1. tetragonal Au3 Ba2 Ga4 In1 (P-4m2): DFT-r2SCAN L* 82, a* value -1, colour coordinate b* 10, CIE 1976 a,b chroma 10